Relaxed structures from a DFT study of the aqueous cleavage of the Si-O bond of Si(OH)2-O in the ring Si(OH)2O(Si(OH)2O) (a cluster model of strained SiO2) by HF with H3O⁺; 3 further explicit waters, its parts already together

They can include metastable forms and fragments. Learned potentials proposed many of the starting structures.

The reactants' complex (1 F, 14 H, 10 O and 2 Si atoms, charge +1, singlet), relaxed in B3LYP-D4 in a continuum of water:
27
pbc="F F F"
O -1.643 3.652 -0.141
Si -0.685 2.356 -0.066
O 0.095 2.314 -1.463
O 0.24 2.223 1.328
Si -0.51 0.806 1.794
O 0.424 -0.503 1.883
O -1.439 0.928 3.105
O -1.448 0.915 0.39
F -0.199 -1.303 -2.878
O -1.934 -1.306 -0.937
O 2.533 -0.745 0.287
O -0.974 -2.815 0.848
O 1.561 0.133 -2.056
H -2.193 3.907 0.617
H 0.68 1.546 -1.692
H 1.231 -0.593 1.298
H -1.235 0.43 3.912
H 0.571 -0.717 -2.549
H -1.833 -0.406 -0.495
H -1.313 -1.314 -1.722
H -1.557 -1.995 -0.245
H 2.867 -1.658 0.259
H 3.284 -0.207 0.59
H -0.383 -3.508 0.512
H -0.398 -2.187 1.332
H 2.283 0.264 -2.693
H 1.973 -0.218 -1.218
